First-principles data

CeAg2Cd (Fm-3m)
functional: SevenNet-0 (machine-learned potential)
enthalpy of formation: -0.20 eV per atom

lanthanum tantalate (No. 15)
functional: PBEsol
enthalpy of formation: -3.29 eV per atom

Cd4Zn2STe5 (No. 156)
functional: HSE06
enthalpy of formation: -0.56 eV per atom

SrCa3Se8 (strontium calcium selenide) (No. 3)
functional: PET-OMat-S (machine-learned potential)
enthalpy of formation: -1.26 eV per atom

Na2TlNbO4 (sodium thallium niobium oxide) (No. 121)
functional: PBEsol
enthalpy of formation: -1.98 eV per atom

TiNb5N6 (P-62m)
functional: r²SCAN+D3(BJ)
enthalpy of formation: -1.47 eV per atom

Hf2Ir intermetallic (No. 140)
functional: AM05
enthalpy of formation: -0.69 eV per atom

NiIn2 (P4/mmm)
functional: PBEsol
enthalpy of formation: -0.11 eV per atom

MgTi2C (magnesium titanium carbide) (No. 160)
functional: r²SCAN-L
remark: doubtful: it includes the strain energy of another functional's geometry
enthalpy of formation: -0.54 eV per atom

Y3InO6 (yttrium indium oxide) (No. 146)
functional: HSE06
enthalpy of formation: -3.15 eV per atom

LaCu (P63/mmc)
functional: MACE-MPA-0 (machine-learned potential)
enthalpy of formation: -0.09 eV per atom

Rb2Sr2AsSb (No. 99)
functional: PBEsol
enthalpy of formation: -0.76 eV per atom

TiHf3S5Se3 (No. 156)
functional: HSE06
remark: doubtful: it includes the strain energy of another functional's geometry
enthalpy of formation: -1.58 eV per atom

PtNi2Ge4 (R-3m)
functional: r2SCAN
enthalpy of formation: -0.27 eV per atom

GaAl3N2As2 (P3m1)
functional: SCAN
enthalpy of formation: -0.49 eV per atom

Nb2In intermetallic (No. 139)
functional: RPA@r²SCAN
enthalpy of formation: -0.04 eV per atom